r2SCAN+rVV10 gives Cs2ZrBr3Cl3 (space group P1) a ΔH_f of -2.26 eV atom⁻¹.